With r²SCAN, we obtain for Ru1 Ta1 Zr1 (No. 63) an absorptive part of the interband relative permittivity at 3 eV of 23 and an absorptive part of the interband relative permittivity at 5 eV of 13. Calculations on Co4 Nb1 Zn1 (No. 216) with r²SCAN yield an absorptive part of the interband relative permittivity at 3 eV of 23 and an absorptive part of the interband relative permittivity at 5 eV of 10. With r2SCAN+rVV10, we obtain for Cu1 Se3 Te1 Tl1 (No. 63) an absorptive part of the interband relative permittivity at 3 eV of 14 and an absorptive part of the interband relative permittivity at 5 eV of 6.0. With r2SCAN+rVV10, we obtain for Ba3 I2 P3 (No. 62) an absorptive part of the interband relative permittivity at 0.5 eV of 0.00, an absorptive part of the interband relative permittivity at 0.75 eV of 0.02, an absorptive part of the interband relative permittivity at 1 eV of 1.4, an absorptive part of the interband relative permittivity at 1.25 eV of 2.0, an absorptive part of the interband relative permittivity at 1.5 eV of 1.9 and an absorptive part of the interband relative permittivity at 2 eV of 0.85. Calculations on CaZn2 (P63/mmc) with r²SCAN yield an absorptive part of the interband relative permittivity at 0.5 eV of 74, an absorptive part of the interband relative permittivity at 0.75 eV of 38, an absorptive part of the interband relative permittivity at 1 eV of 37, an absorptive part of the interband relative permittivity at 1.25 eV of 39, an absorptive part of the interband relative permittivity at 1.5 eV of 28 and an absorptive part of the interband relative permittivity at 2 eV of 16. Calculations on Ga1 Ni1 Y1 (No. 62) with r²SCAN yield an absorptive part of the interband relative permittivity at 0.5 eV of 84, an absorptive part of the interband relative permittivity at 0.75 eV of 56, an absorptive part of the interband relative permittivity at 1 eV of 32, an absorptive part of the interband relative permittivity at 1.25 eV of 21, an absorptive part of the interband relative permittivity at 1.5 eV of 21 and an absorptive part of the interband relative permittivity at 2 eV of 18. Calculations on Er4 In1 Rh1 (No. 216) with r²SCAN yield an absorptive part of the interband relative permittivity at 0.5 eV of 89, an absorptive part of the interband relative permittivity at 0.75 eV of 45, an absorptive part of the interband relative permittivity at 1 eV of 37, an absorptive part of the interband relative permittivity at 1.25 eV of 33, an absorptive part of the interband relative permittivity at 1.5 eV of 26 and an absorptive part of the interband relative permittivity at 2 eV of 14. With r²SCAN, we obtain for Y3Pd4P4 (Immm) an absorptive part of the interband relative permittivity at 3 eV of 13 and an absorptive part of the interband relative permittivity at 5 eV of 7.9.